{"formula": "free pair of neutral vanadium and chromium atoms", "case": "lowest-energy state found, with respect to the isolated atoms", "xc": "scalar-relativistic r2SCAN", "remark": "not checked against measurements; r2SCAN's free V atom has a configuration that isn't the lowest in CCSD(T)", "interatomic potential at 0.8 Å [eV]": 151.4, "interatomic potential at 0.9 Å [eV]": 85.17, "interatomic potential at 1 Å [eV]": 47.86, "interatomic potential at 1.1 Å [eV]": 25.71, "interatomic potential at 1.2 Å [eV]": 12.59, "interatomic potential at 1.3 Å [eV]": 5.276}
{"formula": "free pair of neutral calcium and lutetium atoms", "case": "lowest-energy state found, with respect to the isolated atoms", "xc": "scalar-relativistic MP2", "remark": "not checked against measurements", "interatomic potential at 0.45 Å [eV]": 2596.7, "interatomic potential at 0.5 Å [eV]": 1846.9, "interatomic potential at 0.6 Å [eV]": 1005.1, "interatomic potential at 0.7 Å [eV]": 587.1, "interatomic potential at 0.8 Å [eV]": 351.6, "interatomic potential at 0.9 Å [eV]": 214.5}